First-principles data

| compound | symmetry | case | functional | calculated band gap [eV] | experimental value |
|---|---|---|---|---|---|
| AlBNP | P-6m2 | - | HSE06@PBE | 1.26 | - |
| Sn3Ge4Si3 | No. 8 | biaxial ε_∥ = +3%, (11-20) plane | HSE06 hybrid DFT | 0.00 | - |
| CdGeCO | P3m1 | - | r2SCAN+rVV10 | 0.00 | - |
| Mg2InVO6 | No. 9 | - | DFT (PBEsol) | 2.16 | - |
| 8H-ZnS | - | - | r2SCAN meta-GGA | 2.72 | band gap 3.83 eV (8H) |
| LaYCr2O6 | R3 | - | RPBE | 1.56 | - |
| Li3PbC2 | No. 44 | - | DFT (PBE) | 0.00 | - |
| PbZrO3 | No. 38 | biaxial ε_∥ = +2%, (001) plane | DFT-LDA | 2.54 | - |
| AuCuSn8 | No. 21 | uniaxial strain ε = +0.5% along [010] | PBE+D3(BJ) | 0.00 | - |
| In5P4As | Imm2 | -3% uniaxial strain along [010] | PBE+D4 | 0.26 | - |
| TaVO5 | No. 6 | - | HSE06 hybrid DFT | 1.94 | - |
| InP | - | uniaxial strain ε = -0.75% along [110] | r2SCAN meta-GGA | 1.02 | unstrained InP (F-43m): band gap 1.35 eV (300 K) |